- Fe$_4$Co$_5$ (#139): r2SCAN+rVV10 average volume per atom 11.2 Å³ per atom